Calculated properties

V3Sn/InGaP2 (001) stack by r2SCAN with HSE06 band edges (remark: this method failed its lab check) → φBn 0.94 eV, φBp 0.80 eV
tetragonal Sr3SiO5 (101) with a cubic ZrO2 (111) overlayer by r2SCAN+rVV10 with HSE06 band edges → VBM of the film relative to the substrate -0.42 eV, CBM of the film relative to the substrate -1.04 eV
SrHfO3 (001)–Tl (0001) interface by r2SCAN+rVV10 with HSE06 band edges → φBn 2.16 eV
monoclinic Pd7Se2 (001) on tetragonal AgAlSe2 (101) by r2SCAN+rVV10 (remark: this method failed a lab check: work of separation) → work of separation 1.36 J/m2
interface of In0.9375Ga0.0625As0.9375Sb0.0625 with AlAsSb (Sb fraction 0.75) (substrate: GaSb(001)) by HSE06 + spin-orbit coupling → CBM of the second layer relative to the first layer 1.233 eV, VBM of the first layer relative to the second layer -0.025 eV, calculated band gap Eg of the first layer 0.173 eV, calculated band gap Eg of the second layer 1.380 eV
P3121 GeO2(10-11) on Aea2 Si2CN4(100) by r2SCAN+rVV10 with HSE06 band edges → VBM of the film relative to the substrate -2.01 eV, CBM of the film relative to the substrate -2.35 eV
interface of Zn0.4375Cd0.3125Mg0.25S0.125Te0.875 with AlSb (substrate: GaSb(110)) by HSE06 + spin-orbit coupling (remark: this method failed a lab check: barrier for electrons) → CBM of the second layer relative to the first layer 0.253 eV
D019 Ti3Al (0001) on rhombohedral Sb (0001) by r2SCAN+rVV10 → work of separation 1.85 J/m2, shortest nearest-neighbor distance across the interface 2.67 Å, ΔΦ (film relative to the substrate) 0.10 eV
Ti3Pt5 on Si(111) by r2SCAN with HSE06 band edges (remark: this method failed its lab check) → φBn 0.72 eV, φBp 0.40 eV
tetragonal Ca4As2O (001) on cubic Mg3NF3 (100) by r2SCAN+rVV10 → work of separation 0.72 J/m2, shortest nearest-neighbor distance across the interface 2.29 Å, interfacial dipole shift 1.11 eV
4H-SiC covered by Mg0.8Y0.2O1.1 by r2SCAN with hybrid band edges (remark: a learned potential made the glass) → valence band offset (barrier for holes from the semiconductor into the insulator) 2.494 eV
Ta2C (01−12)–Cu3Au (111) interface by r2SCAN+rVV10 → work of separation 3.60 J/m2, work of adhesion (limited to the metal's work of cohesion) 3.26 J/m2, θc 0 deg, interfacial separation 1.79 Å